Task: estimate the DFT-HSE06 result for Ni on Ga's site in CuAu-ordered GaAlAs2 [P-4m2] (an ordered alloy).
Answer: Ni–As nearest-neighbour bond length for charge 0 2.38 angstrom, displacement of Ni from the lattice site in charge state 0 0.08 angstrom, Ni–As nearest-neighbour bond length for charge -1 2.39 angstrom, displacement of Ni from the lattice site in charge state -1 0.11 angstrom, Ni–As nearest-neighbour bond length for charge -2 2.36 angstrom and displacement of Ni from the lattice site in charge state -2 0.06 angstrom